Simulation summary

CoWP (Pnma), +4.5% shear strain between [100] and [010] | SevenNet-l3i5 (machine-learned potential) | energy relative to the unstrained cell: 2.956 meV/atom | shear stress: 1.743 GPa
InGa₂P₃ (R3) | GGA-PBE | volume: 22.6 Å³ per atom